DFT results

SnMg<sub>2</sub>SiN<sub>4</sub> in I-42m, tetragonal by r2SCAN → one-dimensional r.m.s. amplitude of vibration of magnesium atoms at 0 K 0.048 Å, one-dimensional r.m.s. amplitude of vibration of tin atoms at 0 K 0.031 Å, one-dimensional r.m.s. amplitude of vibration of silicon atoms at 0 K 0.040 Å, one-dimensional r.m.s. amplitude of vibration of nitrogen atoms at 0 K 0.050 Å
EuZn$_{2}$As$_{2}$ (europium zinc arsenide) in No. 164 by r2SCAN → one-dimensional r.m.s. amplitude of vibration of europium atoms at 0 K 0.037 Å, one-dimensional r.m.s. amplitude of vibration of zinc atoms at 0 K 0.048 Å, one-dimensional r.m.s. amplitude of vibration of arsenic atoms at 0 K 0.041 Å
MoP in P-6m2, hexagonal by r2SCAN → one-dimensional r.m.s. amplitude of vibration of molybdenum atoms at 0 K 0.030 Å, one-dimensional r.m.s. amplitude of vibration of phosphorus atoms at 0 K 0.041 Å
AlPoBr in P2<sub>1</sub>/c, monoclinic by r²SCAN+rVV10 → one-dimensional r.m.s. amplitude of vibration of aluminum atoms at 0 K 0.057 Å, one-dimensional r.m.s. amplitude of vibration of polonium atoms at 0 K 0.039 Å, one-dimensional r.m.s. amplitude of vibration of bromine atoms at 0 K 0.058 Å
Nb<sub>2</sub>Ca<sub>2</sub>O<sub>7</sub> in P-1, triclinic by r2SCAN → one-dimensional r.m.s. amplitude of vibration of calcium atoms at 0 K 0.050 Å, one-dimensional r.m.s. amplitude of vibration of niobium atoms at 0 K 0.035 Å, one-dimensional r.m.s. amplitude of vibration of oxygen atoms at 0 K 0.062 Å
CuLaSb<sub>2</sub> in P4/nmm, tetragonal by r²SCAN+rVV10 → one-dimensional r.m.s. amplitude of vibration of lanthanum atoms at 0 K 0.036 Å, one-dimensional r.m.s. amplitude of vibration of copper atoms at 0 K 0.054 Å, one-dimensional r.m.s. amplitude of vibration of antimony atoms at 0 K 0.039 Å
alpha-Mg3Bi2 in P-3m1 by r²SCAN+rVV10 → one-dimensional r.m.s. amplitude of vibration of magnesium atoms at 0 K 0.069 Å, one-dimensional r.m.s. amplitude of vibration of bismuth atoms at 0 K 0.039 Å
CrH2 in I4/mmm by r2SCAN → one-dimensional r.m.s. amplitude of vibration of chromium atoms at 0 K 0.043 Å, one-dimensional r.m.s. amplitude of vibration of hydrogen atoms at 0 K 0.130 Å